At the RPBE-D3//r2SCAN+rVV10 level, Si₂H₆(ads) on freestanding ML-MoS₂ (molecularly adsorbed at 0.72 per nm²) (remark: not checked against measurements) shows an adsorption energy, negative when adsorption is favourable of -0.35 eV.